Computed values

r²SCAN gives the B_C-Al_Si associate in 3C-carborundum (in its lowest form at each charge) (remark: the pair may not be bound; not checked against measurements) a lowest principal value of the elastic dipole (positive if it expands the crystal) (charge -2, Fermi level at the valence band top) of 12.3 eV, a middle principal value of the elastic dipole (positive if it expands the crystal) (charge -2, Fermi level at the valence band top) of 13.2 eV and a highest principal value of the elastic dipole (positive if it expands the crystal) (charge -2, Fermi level at the valence band top) of 13.2 eV.